Calculated properties

LaYAsSb (space group R3m, no. 160), neutral La antisite on the Y site, 28-atom host supercell by r2SCAN => mean outward NN displacement Δr around the defect 0.072 Å, displacement d_max of the most displaced host atom 0.077 Å